First-principles data

compound; space group; case; functional; remark; result
Co2Cu2In2BiSb; Pm, #6; -; HSE06 hybrid DFT; -; "density of states within about 0.4 eV of the Fermi level 0.351 states/eV per atom; energy of mixing from CoCuInBi and CoCuInSb in the Pmn21 structure 7.524 meV/atom"
Ru5CoAl6; P4/mmm, #123; neutral point defect V_Ru (site 1 of 3), calculated in a cell of 24 atoms; DFT (PBEsol); -; density of states within about 0.4 eV of the Fermi level 0.699 states/eV per atom
Cu3AsS4; P-43m, #215; -; HSE12s; doubtful: the average over energy may be far from the value at the Fermi level itself, and can even change the other way; density of states within about 0.4 eV of the Fermi level 0.073 states/eV per atom
LaIr2B2N; I4/mmm, #139; point defect Rh_Ir, 1 of 10 replaced; r2SCAN meta-GGA; -; density of states within about 0.4 eV of the Fermi level 0.171 states/eV per atom
Mg4Ta3TiN8; R-3m, #166; neutral point defect V_Ta, calculated in a cell of 32 atoms; SCAN+rVV10; -; density of states within about 0.4 eV of the Fermi level 0.167 states/eV per atom
HfZr5NbN7; R3m, #160; -; BLYP; -; density of states within about 0.4 eV of the Fermi level 0.348 states/eV per atom
YGa4Al; Pmma, #51; -; DFT-LDA; -; density of states within about 0.4 eV of the Fermi level 0.357 states/eV per atom
CrNiP; P-62m, #189; -; DFT (PBEsol); -; "density of states within about 0.4 eV of the Fermi level 0.901 states/eV per atom; spin polarisation near the Fermi level -4.27 %; largest spin moment on one atom 1.007 μB"
Ta3CrC4; P4/mmm, #123; point defect Mo_Cr, 1 of 4 replaced; DFT (PBEsol); -; "density of states within about 0.4 eV of the Fermi level 0.417 states/eV per atom; spin polarisation near the Fermi level 15.67 %; net spin moment of the cell 4.954 μB; largest spin moment on one atom 1.733 μB"
MoVS3Se; P3m1, #156; neutral point defect v_Mo (next to 3 S and 3 Se), calculated in a cell of 36 atoms; r2SCAN+rVV10; -; "density of states within about 0.4 eV of the Fermi level 0.321 states/eV per atom; spin polarisation near the Fermi level -21.95 %; net spin moment of the cell 6.009 μB; largest spin moment on one atom 0.963 μB"
Nb6FeSn; Pm-3, #200; point defect Al_Fe, 1 of 4 replaced; DFT (PBEsol); -; "density of states within about 0.4 eV of the Fermi level 1.003 states/eV per atom; spin polarisation near the Fermi level 7.66 %; largest spin moment on one atom 0.702 μB"
TiTa6W; Pm-3; Mo substituting for W, 1 in 4; DFT (PBEsol); -; density of states within about 0.4 eV of the Fermi level 1.038 states/eV per atom
Mg6ZnGa; C2/m, #12; neutral point defect B_i, calculated in a cell of 32 atoms; r2SCAN meta-GGA; -; density of states within about 0.4 eV of the Fermi level 0.347 states/eV per atom
Mg4IrCu3; P4/mmm, #123; neutral point defect V_Ir, calculated in a cell of 32 atoms; r2SCAN meta-GGA; -; density of states within about 0.4 eV of the Fermi level 0.339 states/eV per atom
V2B3; Cmcm; -; r2SCAN meta-GGA; -; density of states within about 0.4 eV of the Fermi level 0.378 states/eV per atom
In3AlAsSb3; P3m1, #156; -; HSE06 hybrid DFT; -; density of states within about 0.4 eV of the Fermi level 0.038 states/eV per atom
CaFeO2Br; C2/m, #12; -; DFT (PBEsol); -; "density of states within about 0.4 eV of the Fermi level 0.411 states/eV per atom; spin polarisation near the Fermi level -48.73 %; largest spin moment on one atom 3.281 μB"
WTiO4; I-4m2, #119; point defect N_O (next to 2 Ti and 1 W), dopant: N, 12.5%; DFT (PBEsol); doubtful: the cells may differ in a second way, such as a distortion that only some of them made, so their differences needn't come from the stated change; density of states within about 0.4 eV of the Fermi level 0.204 states/eV per atom
Ti2TaNbSe8; Cm, #8; -; r2SCAN meta-GGA; -; density of states within about 0.4 eV of the Fermi level 0.390 states/eV per atom
Cr2Ir; Fd-3m, #227; point defect Sb_Cr, 1 of 16 replaced; MS-B86bl; -; density of states within about 0.4 eV of the Fermi level 0.803 states/eV per atom
PtAg3; I4/mmm, #139; -; DFT (PBEsol); -; density of states within about 0.4 eV of the Fermi level 0.291 states/eV per atom
Ta3V3Si2; R32, #155; -; WC; -; density of states within about 0.4 eV of the Fermi level 1.149 states/eV per atom
bcc elemental chromium; -; -; MS-B86bl; -; density of states within about 0.4 eV of the Fermi level 0.683 states/eV per atom
Cs2RuCl2Br4; I4/mmm, #139; -; r2SCAN meta-GGA; -; "density of states within about 0.4 eV of the Fermi level 0.347 states/eV per atom; spin polarisation near the Fermi level -96.14 %; largest spin moment on one atom 1.541 μB"